Calculated properties

| Crystal | Case | Functional | Result |
|---|---|---|---|
| the reactant complex of the gas-phase protolysis Al(CH3CH(CH3)O)(CH3)2 + HBr → Al(CH3)2Br + CH3CH(CH3)OH | singlet | ωB97X-D3(BJ) | Al-O distance (bond that the reaction breaks) 1.72 Å; Al-O Mayer bond order (bond that the reaction breaks) 1.00; H-Br distance (bond that the reaction breaks) 1.47 Å; H-Br Mayer bond order (bond that the reaction breaks) 0.88; Al-Br distance (bond that the reaction forms) 4.22 Å; Al-Br Mayer bond order (bond that the reaction forms) 0.00 |
| reactant complex of the gas-phase ligand exchange Ni(acac)2 + AlI3 → Ni(acac)I + Al(acac)I2 | triplet; acac: acetylacetonate | ωB97X-D3(BJ) | Al-O distance (bond that the reaction forms) 3.46 Å; Al-O Mayer bond order (bond that the reaction forms) 0.00 |